Within r²SCAN + SOC, LiAuI4O12 (No. 2) is found to have a valence spin splitting of 0.00 meV, a valence spin splitting coefficient α of 0.00 eV Å, a conduction spin splitting of 0.00 meV and a conduction spin splitting coefficient α of 0.00 eV Å.

Au4Pd4Mn (No. 139) was studied in DFT (r2SCAN), where its site moments (Mn) equals 4.26 μB and its site moments (Pd) equals 0.06 μB.

TaLaS4 (No. 141) was studied in r²SCAN+rVV10, where its electron mass (in the ab plane) equals 1.1 m_e and its electron mass (along c) equals 0.44 m_e.

Within r²SCAN+U, AgNi3O2F6 (P-3m1) is found to have a states at the Fermi level per eV per atom of its element (Ag 4d) of 1.03, a states at the Fermi level per eV per atom of its element (Ni 3d) of 0.15, a states at the Fermi level per eV per atom of its element (O 2p) of 0.22 and a states at the Fermi level per eV per atom of its element (F 2p) of 0.11.

SnHf3B (No. 63) was studied in DFT (r2SCAN), where its colour CIELAB (L*) equals 74, its colour CIELAB (a*) equals 1, its colour CIELAB (b*) equals 3 and its colour CIELAB (C*) equals 3.

Within DFT (r2SCAN), Ga2Ni2Ca (No. 139) is found to have a net moment of 0.00 μB per atom.

Al3Hf2C4 (No. 194) was studied in DFT (r2SCAN), where its states at the Fermi level equals 0.093 per eV per atom.

Within r²SCAN+rVV10, CaHfSb2 (R3m) is found to have a volume of 28.0 Å³ per atom.

CoFe12Ge3 (No. 221) was studied in r²SCAN + SOC, where its spin magnetisation equals 2.00 T.

Within r²SCAN+rVV10, Au2ZnBr4 (No. 121) is found to have a mean electron mass of 0.23 electron masses.

Within DFT (r2SCAN), Zn5NbZr6 (No. 71) is found to have a plasma frequency of 2.58 eV, a rms Fermi velocity of 2.34 ×10⁵ m/s, a resistivity times mean free path of 18.1 ×10⁻¹⁶ Ω m², a lowest plasma frequency of 2.46 eV, a highest plasma frequency of 2.65 eV and a resistivity times mean free path along best axis of 17.1 ×10⁻¹⁶ Ω m².

As measured, PdLi2F6 (P42/mnm) has a density of 4 g/cm³ (Na2SnF6 type, pycnometry). PdLi2F6 (No. 136) was studied in DFT (r2SCAN), where its shear modulus equals 27.5 GPa, its Young's modulus equals 70.9 GPa, its Poisson ratio equals 0.29, its density equals 4.06 g/cm³, its hydrostatic bulk modulus equals 56.4 GPa and its universal anisotropy index equals 1.7.

Mg4ReN5 (I4) was studied in DFT (r2SCAN), where its volume equals 10.2 Å³ per atom.

Within r²SCAN+U, ABW-type CoCsPO4 (No. 14) is found to have an electron mass (along b) of 21 m_e and an electron mass (along a) of 34 m_e.

Tl2CoBr4 (P21/m) was studied in r²SCAN+U+rVV10, where its band centre from the valence band top (filled shells, Br 4p) equals -1.70 eV.

Within r²SCAN+rVV10, Sn2Ti2ZnO7 (No. 15) is found to have a mean Bader charge (Zn) of 1.34 e, a mean Bader charge (Ti) of 2.22 e, a mean Bader charge (Sn) of 1.44 e and a mean Bader charge (O) of -1.24 e.

Within DFT (r2SCAN), AuPd3Sb8 (No. 148) is found to have a unscreened plasma energy of free electrons of 3.23 eV, a least unscreened plasma energy over polarisations of 3.17 eV, a lowest plasmon of 15.84 eV, a sunlight absorbed by an opaque piece of 38 %, a daylight through a 10 nm film of 12 % and a width of hyperbolic range of 0.00 eV.

VMnMg14O16 (No. 123) was studied in r²SCAN+U, where its nearest neighbours (Mg–O) equals 2.06 Å, its nearest neighbours (Mn–O) equals 2.12 Å and its nearest neighbours (V–O) equals 2.12 Å.

BiAu2Cu2 (No. 127) was studied in DFT (r2SCAN), where its absorption of a small sphere in water (400 to 700 nm) equals 14 μm²/μm³ and its absorption of a small sphere in water (700 to 1350 nm) equals 3.8 μm²/μm³.

Within DFT (r2SCAN), antiperovskite InNd3N is found to have a bulk modulus of 81 GPa.

Within r²SCAN+rVV10 shifted to the HSE06 gap, In3Tl2NaBr6 (No. 12) is found to have a refractive index at long wavelengths of 2.26, an electronic permittivity of 5.12, a refractive index at 589 nm of 2.45, a birefringence at long wavelengths of 0.028, a birefringence at 589 nm of 0.033 and an onset of direct absorption at 1 per μm of 2.47 eV.

MnCe4Br5 (No. 12) was studied in r²SCAN+rVV10, where its field gradient Vzz (Mn) equals -11.8 ×10²¹ V/m², its field gradient's asymmetry (Mn) equals 0.94, its quadrupole coupling size (Mn) equals 94.2 MHz and its highest NQR line (Mn) equals 25.1 MHz.

The Mössbauer signal from 119Sn nuclei in SnZn3Au4Ba2 (No. 115) was studied in DFT (r2SCAN), where its isomer shift against CaSnO3 or SnO2 (Sn) equals 1.98 mm/s, its quadrupole splitting (Sn) equals 0.51 mm/s, its field gradient Vzz (Sn) equals -6.18 ×10²¹ V/m² and its field gradient's asymmetry (Sn) equals 0.00.

Within DFT (r2SCAN), Al5Sc4Y (No. 123) is found to have a plasma frequency of 3.26 eV, a rms Fermi velocity of 4.61 ×10⁵ m/s, a resistivity times mean free path of 22.7 ×10⁻¹⁶ Ω m², a lowest plasma frequency of 2.91 eV, a highest plasma frequency of 3.42 eV and a resistivity times mean free path along best axis of 21.0 ×10⁻¹⁶ Ω m².